Calculated properties

HSE06+rVV10 on r²SCAN+rVV10 geometries gives In (single atom) / free-standing 1L h-BN with one V_N (remark: not checked against measurements) a barrier to pass through the sheet from where it lands (from above) of 5.16 eV and a barrier to pass through the sheet from where it lands (from below) of 5.16 eV. RPBE on r²SCAN+rVV10 geometries gives lone indium atom on a free-standing one-layer 1H-MoTe$_2$ membrane with one vacant Te column (two Te atoms missing) (remark: not checked against measurements; the top is a crossing of two electronic states; assumes that the spin changes freely; leaving the opening costs more) a barrier to pass through the sheet from where it lands of 1.38 eV and a barrier to pass through the sheet from its deepest site of 0.98 eV. r²SCAN+rVV10 gives single Ti atom on freestanding pristine monolayer 1H-MoS$_2$ (remark: not checked against measurements; assumes that the spin changes freely) a barrier to pass through the sheet from where it lands of 2.27 eV. HSE06+rVV10 on r²SCAN+rVV10 geometries predicts that single Au atom on suspended h-BN monolayer with a tetravacancy centred on one N whose 6 edge atoms are substituted by O (remark: not checked against measurements) has a barrier to pass through the sheet from where it lands of 1.15 eV.